Computed values

Compound  System  Method  CBM depth below vacuum [eV]
Bi2 Br1 Cl1 O2  two-dimensional (2D) nanosheet, -2% biaxial strain in its plane  DFT-LDA  5.01